crystal & symmetry & theory & orbital moment per Zn atom (M ∥ c) [μ_B] & orbital moment of Zn for a-axis magnetisation [μ_B] \\
\hline
cubic Rb2ZnF6 & Fm-3m, cubic & r²SCAN with spin–orbit coupling & 0.023 & 0.023 \\